{"compound": "CuCN2", "space_group": "P63/mmc", "method": "PBEsol+SOC", "density of states within about 0.2 eV of the Fermi energy [states/eV per atom]": 0.721}
{"compound": "In5N4P", "space_group": "I-4m2", "method": "vdW-DF2", "density of states within about 0.2 eV of the Fermi energy [states/eV per atom]": 0.131}
{"compound": "Ru1 Ta3", "space_group": "No. 123", "system": "(001) plane strained biaxially by -1.5%", "method": "MACE-MPA-0 (machine-learned potential)", "strain energy Es [meV atom⁻¹]": 10.62, "mean biaxial stress (tension positive) [GPa]": -6.584}
{"compound": "PbSn4HgSe6", "space_group": "P2/m", "system": "+3% biaxial strain in the (010) plane", "method": "MACE-MPA-0 (machine-learned potential)", "strain energy Es [meV atom⁻¹]": 9.071, "mean biaxial stress (tension positive) [GPa]": 1.750}